Calculations on an O atom (bonded to 2 Si at 1.64 to 1.66 Å with an angle of 129°; 4.9 Å from the defect's centre; 1.0 Å into the amorphous SiO2 from the interface at the Si face (0001) of 4H-SiC) at a regular C-C bond with added 2 H (charge 0; 0.6 Å into the 4H-SiC from the interface at the Si face (0001) of 4H-SiC) in a stack of SiO2 on the polar planes of SiC (4H polytype, model 4) with HSE06 ΔSCF (remark: atoms' shifts narrowly missed their lab check; one small model of the interface; the named bond stays whole, and another breaks) yield an O 1s binding energy shift relative to the average inside the defect-free amorphous SiO2 of -0.77 eV.
With HSE06 ΔSCF on r²SCAN geometries, we obtain for an O atom (neighbours Ga at 1.88 Å (which has 4 O), Zn at 1.99 Å (4 O), Zn at 2.00 Å (4 O), Zn at 2.08 Å (5 O)) in gallium zinc oxide (amorphous, 1 Ga per 5 Zn) (defect-free, melt-quenched sample 5) (remark: not checked against measurements; a learned potential made the glass) a ΔEB(O 1s) with respect to the pristine-film O average of 0.36 eV.
Calculations on an O atom (bonded to 1 Al at 1.82 Å and 2 Zr at 2.09 to 2.11 Å; 2.4 Å from the defect's centre; at the interface) at an O vacancy (charge +1; spin moment 1 μB; 1.8 Å into the amorphous ZrO2 from the interface) in a stack of amorphous ZrO2 on an amorphous Al2O3 substrate with HSE06 ΔSCF (remark: atoms' shifts narrowly missed their lab check; one small model of the interface; the mean of any spin-split line) yield an O 1s BE shift vs. the same atom without the defect of 0.57 eV.
Calculations on an O atom (bonded to 1 Si at 1.63 Å and 1 Al at 1.69 Å with an angle of 124°; 4.7 Å from the defect's centre; 0.8 Å into the amorphous SiO2 from the interface) at interstitial H (charge -1; 2.2 Å into the amorphous Al2O3 from the interface) in a stack of amorphous Al2O3 on an amorphous SiO2 substrate with HSE06 ΔSCF (remark: atoms' shifts narrowly missed their lab check; one small model of the interface; includes a wider rearrangement of the stack) yield an O 1s BE shift vs. the same atom without the defect of -0.56 eV.
With HSE06 ΔSCF, we obtain for an O atom (bonded to 1 H at 0.96 Å, 2 Zn at 2.10 to 2.14 Å and 1 In at 2.28 Å; bonded to the added H; 2.5 Å into the amorphous InGaZn4O7 from the interface) at an O vacancy with added 2 H (charge +4; 1.0 Å into the amorphous InGaZn4O7 from the interface) in a stack of amorphous HfO2 on an amorphous InGaZn4O7 substrate (remark: atoms' shifts narrowly missed their lab check; one small model of the interface; includes a wider rearrangement of the stack; the passivant doesn't stay bonded at the defect) an O 1s BE shift vs. the same atom without the defect of 2.81 eV.
Calculations on an Y-for-Hf substitution neighboring a Ta-for-Hf substitution in hafnium zirconate [Pc] (polar orthorhombic phase, Hf and Zr in alternate (001) planes, charge 0, atom: O with 1 Ta at 1.89 Å, 1 Zr at 2.24 Å and 1 Y at 2.33 Å, 1.9 Å from the defect) with r²SCAN ΔSCF (remark: such values missed their lab check) yield an O 1s BE shift referenced to the same crystallographic site in the pristine host of 0.35 eV, an O 1s BE shift referenced to the mean over O sites in the pristine host of 0.13 eV, an O 1s initial-state CLS vs. the equivalent site in defect-free bulk of 0.47 eV and a final-state term of the O 1s CLS (referenced to the equivalent site in the defect-free bulk) of -0.12 eV.
Calculations on an O atom (bonded to 3 Si at 1.77 to 1.79 Å; 4.8 Å from the defect's centre; 4.2 Å into the amorphous SiO2 from the interface) at an O vacancy (charge +2; 1.3 Å into the amorphous SiO2 from the interface) in a stack of amorphous SiO2 on β-Ga2O3(-201) with r²SCAN ΔSCF on HSE06 geometries (remark: atoms' shifts narrowly missed their lab check; one small model of the interface; includes a wider rearrangement of the stack; atoms move off their sites; includes this model's interface dipole) yield an O 1s core-level binding-energy shift vs. the mean line in undefected β-Ga2O3 of 4.10 eV.
Calculations on an O atom (bonded to 2 Al at 1.72 to 1.86 Å and 1 La at 2.29 Å; bonded to the added La; 3.5 Å into the amorphous Al2O3 from the electrode's outer plane) at La on Al's site (2.4 Å into the amorphous Al2O3 from the electrode's outer plane) in a stack of Mo(110)/a-Al2O3/Mo(110) stack with 6.2 extra O atoms per nm² with PBEsol ΔSCF on r²SCAN geometries (remark: atoms' shifts narrowly missed their lab check; one small model of the interface; the stack has a lower, rebuilt form; the shift's zero is unsure by a few tenths of an eV) yield an O 1s core-level shift relative to the mean binding energy 3 to 5.5 Å from the metal in defect-free amorphous Al2O3 of -1.14 eV, an initial-state binding-energy shift ΔE_init of O 1s w.r.t. the site average in pristine a-Al2O3 at a distance of 3 to 5.5 Å from the metal of -0.84 eV and a final-state contribution to the O 1s core-level shift relative to the average line 3 to 5.5 Å from the metal in defect-free amorphous Al2O3 of -0.30 eV.
Calculations on an O atom (bonded to C and Ta; accepting 2 H bonds from O; one of 5 alike) of intact adsorbed Ta(OEt)5 on hydroxylated α-Al2O3(0001), with 15.3 bridging OH per nm² (coverage 0.73 per nm²) with PBEsol ΔSCF on r²SCAN+rVV10 geometries (remark: not checked against measurements) yield a core-level O 1s binding-energy shift (relative to O bonded to C and Ta in gaseous Ta(OEt)5) of -0.96 eV.
Calculations on an O atom (neighbours Ga at 1.87 Å (which has 4 O), Zn at 1.96 Å (4 O), In at 2.07 Å (4 O); 3.14 Å from the defect) at interstitial H (charge -1; as H on metal; nearest metals Zn at 1.9 Å, In at 1.9 Å, Zn at 2.2 Å, Zn at 2.5 Å and Zn at 3.2 Å) in amorphous indium gallium zinc oxide with an atomic ratio of In:Ga:Zn = 1:1:4 with HSE06 ΔSCF on r²SCAN geometries (remark: not checked against measurements; a learned potential made the glass; usually not the lowest form at this charge; includes a lasting rearrangement of the glass; without the cell's charged background, about 0.2 eV higher per unit of positive charge) yield a ΔEB(O 1s) with respect to the pristine-film O average of -0.09 eV.
With r²SCAN ΔSCF, we obtain for an O atom (neighbours Ga at 1.86 Å (which has 4 O), Ga at 1.89 Å (4 O), In at 2.17 Å (6 O)) in indium gallium oxide (amorphous, 1 In per 2 Ga) (defect-free, melt-quenched sample 7) (remark: not checked against measurements; a learned potential made the glass) a ΔEB(O 1s) with respect to the pristine-film O average of 0.08 eV.
Calculations on an O atom (bonded to C and Hf, and to Si of the surface) of intact adsorbed Hf(OMe)4 on amorphous SiO2 surface with F at an areal density of 4.1 atoms/nm² (coverage 0.69 × 10¹⁴ cm⁻²) with HSE06 ΔSCF on r²SCAN+rVV10 geometries (remark: not checked against measurements; one small patch, and a learned potential made the glass; the surface is metastable, as it has a lower form; at best metastable, as a reacted form is lower) yield an O 1s BE shift (ref. O bound to C and Hf in Hf(OMe)4 vapor) of 2.18 eV.
Calculations on an O atom (in C4H11O3Si; bonded to H and Si; accepting an H bond from O, donating an H bond to O) of the adsorbed product of the step O-Si(OEt)3* + H2O → O-Si(OH)(OEt)2* + EtOH (earlier: Si(OEt)4 binds at O-H and loses OEt as EtOH) on amorphous InGaZnO4 with 6.9 OH groups/nm² (coverage 0.86 × 10¹⁴ cm⁻²) with PBEsol ΔSCF on r²SCAN+rVV10 geometries (remark: not checked against measurements; one small patch, and a learned potential made the glass; the surface is metastable, as it has a lower form; the product may have lower forms) yield an O 1s BE shift from O with 2 bonded H neighbors in H2O vapor of -3.54 eV.
Calculations on an O atom (bonded to C, and to La of the surface; one of 3 alike) of intact adsorbed Mo(CO)6 on bare hexagonal La2O3(0001) (coverage 0.83 per nm²) with PBEsol ΔSCF on r²SCAN+rVV10 geometries (remark: not checked against measurements; a bond of the surface opens; a little less sure, as it converged slowly) yield a ΔEB(O 1s) vs. O bonded to C in gas-phase molybdenum hexacarbonyl of -2.24 eV.
With HSE06 ΔSCF, we obtain for an O atom (bonded to 2 Hf at 2.12 to 2.20 Å and 2 Zr at 2.15 to 2.21 Å; 2.4 Å from the defect's centre; 5.2 Å into the orthorhombic Hf0.5Zr0.5O2 from the interface) at an O vacancy (charge -2; 5.9 Å into the orthorhombic Hf0.5Zr0.5O2 from the interface) in a stack of o-Hf0.5Zr0.5O2(100) on a-SiO2 (remark: atoms' shifts narrowly missed their lab check; one small model of the interface; the alloy is an ordered stand-in) an O 1s BE shift vs. the same atom without the defect of -0.28 eV.
Calculations on an O atom (bonded to 1 H at 0.97 Å, 1 Si at 1.70 Å and 1 Ga at 1.94 Å; bonded to the added H; 1.1 Å into the amorphous SiO2 from the interface at the Ga face (0001) of GaN) at an O vacancy with added H (charge +3; 1.6 Å into the amorphous SiO2 from the interface at the Ga face (0001) of GaN) in a stack of SiO2 on the polar faces of GaN with r²SCAN ΔSCF on HSE06 geometries (remark: atoms' shifts narrowly missed their lab check; one small model of the interface; atoms move off their sites; the passivant doesn't stay bonded at the defect) yield an O 1s binding energy shift relative to the average inside the defect-free amorphous SiO2 of 3.06 eV.